Within r2SCAN+rVV10 and r2SCAN, C4H5LiO6 in P2_1, #4 (remark: signs depend on the cell's orientation) is found to have a piezoelectric stress constant (e14) of -0.03 C m⁻², a piezoelectric stress constant (e16) of -0.13 C m⁻², a piezoelectric stress constant (e21) of -0.09 C m⁻², a piezoelectric stress constant (e22) of -0.03 C m⁻², a piezoelectric stress constant (e23) of -0.06 C m⁻² and a piezoelectric stress constant (e25) of 0.01 C m⁻².